1. gaseous Cr(C12H13)2 (C12H13 has SMILES Cc1cc2c(C)ccc(C)[c-]2c1), from the crystal structure (P21/c, Z = 6, primitive cell): r2SCAN on an unrelaxed geometry taken from a crystal energy of the S = 2 state relative to the S = 1 state 65 kJ/mol, energy of the S = 0 state relative to the S = 1 state 104 kJ/mol